| formula | symmetry | system | method | remark | result |
|---|---|---|---|---|---|
| Ag2SiSe3 | Cmc21, #36 | conduction electrons | HSE06 + spin-orbit coupling | - | Seebeck coefficient at 900 K (doping 1e+18 per cm³) -419 μV/K; Seebeck coefficient at 900 K (doping 1e+19 per cm³) -229 μV/K; Seebeck coefficient at 900 K (doping 1e+20 per cm³) -89 μV/K |
| Ba3Sr2CaTe6 | C2/m | electrons | HSE06 + spin-orbit coupling | - | Seebeck coefficient at 900 K (doping 1e+18 per cm³) -623 μV/K; Seebeck coefficient at 900 K (doping 1e+19 per cm³) -426 μV/K; Seebeck coefficient at 900 K (doping 1e+20 per cm³) -233 μV/K; Seebeck coefficient at 900 K (doping 1e+21 per cm³) -78 μV/K |
| monoclinic V2O3 | - | - | PBEsol+U | - | strongest infrared line 447 cm-1; strongest infrared line's intensity 1399 km/mol; total infrared intensity 5079 km/mol; highest polar longitudinal frequency 691 cm-1 |
| SrSn3Se4 | Pm, #6 | - | r2SCAN + spin-orbit coupling | The undoped crystal's own electrons and holes change the coefficient by 10 μV/K or more up to 10¹⁸ per cm³ at 900 K, and the second set's often at heavier doping and lower temperature too. Those values hang on the gap, and on giving electrons and holes the same relaxation time. r2SCAN usually makes a gap too narrow. HSE06 gives these bands a gap of 0.83 eV | undoped conductivity over relaxation time (600 K) 0.0051 ×10¹⁸ per Ω m s; undoped conductivity over relaxation time (900 K) 0.091 ×10¹⁸ per Ω m s |